At the DFT (PBEsol) level, a neutral Ni vacancy in Mo7Ni in Im-3m (32-atom cell, Mo-rich) shows an energy of formation of 3.09 eV.
According to DFT (LDA), the point defect In_As (q = 0) (site 4 of 4) in As4In7PSb2 in R3m (42-atom cell, from the pure elements) (remark: doubtful: it includes the strain energy of another functional's geometry) has an energy of formation of 1.76 eV.
At the PET-OMat-S (machine-learned potential) level, a neutral Al-on-Ni antisite in Heusler HfNi2Al in Fm-3m (32-atom cell, from the pure elements) shows an energy of formation of 0.83 eV.
According to DFT (r2SCAN), the point defect Al_Co (q = 0) in Al3CoSc2 in P63/mmc (36-atom cell, from the pure elements) has an energy of formation of 0.24 eV.
According to DFT (r2SCAN), the point defect Zn_Mg (q = 0) in MgS5SeZn5 in P3m1 (48-atom cell, from the pure elements) has an energy of formation of 1.28 eV.
According to DFT (PBEsol), a neutral Zn vacancy (next to 4 Pt and 4 Zn) in La2Pt5Zn5 in Pmmm (24-atom cell, from the pure elements) has an energy of formation of 1.45 eV.
According to WC, a neutral Ru vacancy in RuAsO4 in I41md (24-atom cell, from the pure elements) (remark: doubtful: it includes the strain energy of another functional's geometry) has an energy of formation of 3.09 eV.
At the hybrid DFT (HSE06) level, the point defect Va_Ru (q = 0) in AuNb6Ru in Pm-3 (32-atom cell, from the pure elements) (remark: doubtful: it includes the strain energy of another functional's geometry) shows an energy of formation of 5.08 eV.
At the DFT (r2SCAN) level, the point defect Va_Ti (q = 0) (next to 2 C and 4 N) in CCrNTi in P-1 (32-atom cell, from the pure elements) (remark: doubtful: it includes the strain energy of another functional's geometry) shows an energy of formation of 6.28 eV.
At the DFT (r2SCAN) level, a neutral Ge vacancy in TaGe2 in P3212 (27-atom cell, Ge-rich) shows an energy of formation of 1.11 eV.
At the hybrid DFT (HSE06) level, a neutral P vacancy in YbP in Fm-3m (32-atom cell, P-rich) (remark: doubtful: it includes the strain energy of another functional's geometry) shows an energy of formation of 0.10 eV.
According to PET-OMat-S (machine-learned potential), the point defect Va_Sn (q = 0) in As2CdSn in P-4m2 (32-atom cell, from the pure elements) has an energy of formation of 3.03 eV.
At the SevenNet-l3i5 (machine-learned potential) level, the point defect Va_Ag (q = 0) in AgCu2 in I4/mmm (27-atom cell, Cu-rich) shows an energy of formation of 1.15 eV.
At the hybrid DFT (HSE06) level, the point defect Va_Te (q = 0) (site 6 of 6) in Cd2MgTe6Zn3 in Pmm2 (24-atom cell, from the pure elements) (remark: doubtful: it includes the strain energy of another functional's geometry) shows an energy of formation of 2.90 eV.
At the GAM level, a neutral Se vacancy (site 1 of 3) in Ge4Se3Te in Pm (32-atom cell, from the pure elements) (remark: doubtful: it includes the strain energy of another functional's geometry) shows an energy of formation of 1.44 eV.
According to hybrid DFT (HSE06), the point defect Va_Al (q = 0) (12-fold site) in Al3Co3Ti2 in P4mm (32-atom cell, from the pure elements) (remark: doubtful: it includes the strain energy of another functional's geometry) has an energy of formation of 2.17 eV.